Calculated properties

[HSE06+D3] LaBiS₃ (Pnma, No. 62): net spin moment = 0.0 μB/atom